Calculated properties

At the r²SCAN level, YSc2Sb3 in I4/mmm, tetragonal shows an atomic volume of 27.1 Å³ per atom. According to r²SCAN, Tl2Cu2ZrSe4 in C2/m, monoclinic has a calculated E_gap of 0.26 eV. At the rSCAN level, RbMgP in P4/nmm shows a calculated E_gap of 2.05 eV. According to HSE, La2Y2Ge2O in I4/mmm has an atomic volume of 24.3 Å³ per atom. According to rVV10, Ag2TeI6 in R-3 has a lowest q = 0 optical phonon frequency ν_opt (minus sign if imaginary) of 21.86 cm-1. According to AM05, CsNa2VSe4 in I-42m, tetragonal has a Voigt–Reuss–Hill shear modulus of 7.22 GPa, a VRH Young's modulus of 19.12 GPa, an elastic constant C11 of 36.00 GPa, an elastic constant C12 of 15.74 GPa and an elastic constant C13 of 10.58 GPa. At the r²SCAN+rVV10 level, BPH5Br in Cmc21 (remark: doubtful) shows a directional harmonic mean hole mass ⟨1/m_h*⟩⁻¹ of 2.919 m0. According to r²SCAN+D3(BJ), Xe (xenon) in Fm-3m, cubic (P = 4.5 GPa) has a calculated E_gap of 6.75 eV. When Xe (solid, Fm-3m) at ambient pressure is measured, the band gap is 9.28 eV (exciton absorption spectrum). According to MS1, V2PdAg in P4/mmm has an atomic volume of 14.3 Å³ per atom. According to HSE, Pb2FeH6 in Fm-3m has a calculated E_g^dir of 2.110 eV and a 50th-percentile optical transition energy of 5.866 eV. At the r²SCAN level, FeNi5 in Cmmm, orthorhombic shows an average DOS within approximately ±0.2 eV of the Fermi level of 0.700 states/eV per atom, a spin polarization near E_F of -58.20 % and a largest atomic spin magnetic moment of 3.090 μB. At the GGA-PBEsol level, HfZr3Sn2As2 in P3m1, trigonal (remark: without LO-TO splitting) shows an ω_max(Γ) of 271 cm-1. At the PET-OMat-S (machine-learned potential) level, FeCo3B2 in Fmm2 (remark: without LO-TO splitting) shows an ω_max(Γ) of 531 cm-1. At the r²SCAN+D3(BJ)-ATM+SOC level, V2GaC MAX phase (ε_biax = -1% in the (0001) plane) shows an atomic volume of 11.5 Å³ per atom. According to MACE-MPA-0 (machine-learned potential), La2Co4InGa3 in P-4m2, tetragonal (ε_[001] = +1%, uniaxial) has a strain energy per atom of 0.349 meV per atom and an axial stress under uniaxial loading (tensile positive) of 0.595 GPa. At the EAM (force field) level, Cu7Ag in Fm-3m, cubic shows a lowest q = 0 optical phonon frequency ν_opt (minus sign if imaginary) of 56.39 cm-1. At the OFR2 level, ScHfN in P-6m2 (at 7.5 GPa) shows an atomic volume of 14.5 Å³ per atom. According to sX-LDA, CaY2O4 in Fd-3m, cubic (same cell size and shape as CaLa2O4) has a calculated E_g^dir of 4.624 eV. At the r²SCANh level, Mg3BN3 (magnesium boronitride) in P6_3/mmc, hexagonal shows a calculated E_gap of 2.42 eV. According to MACE-MPA-0 (machine-learned potential), CoPt2Zn in P4mm, tetragonal has an atomic volume of 14.1 Å³ per atom. According to TM, PtAu3Cu2Al10 in Amm2 (remark: doubtful: it includes the strain energy of another functional's geometry) has a formation energy from the elements of -0.17 eV/atom. At the MACE-MPA-0 (machine-learned potential) level, PbHfSiO5 in C2/c, monoclinic (+1.5% biaxial (100) strain at constant perpendicular cell length) shows a strain energy per atom of 6.198 meV per atom and an average in-plane stress (tensile positive) of 4.519 GPa. At the TPSS level, BAlN2 in Pca21 (-3% biaxial strain in the (001) plane) shows a directional harmonic mean hole mass ⟨1/m_h*⟩⁻¹ of 0.724 m0, a strain energy per atom of 29.68 meV per atom and an average in-plane stress (tensile positive) of -20.72 GPa. According to r²SCAN, Ba3NaTa4Ir4 in I4mm, tetragonal has a formation energy from the elements of -0.34 eV/atom.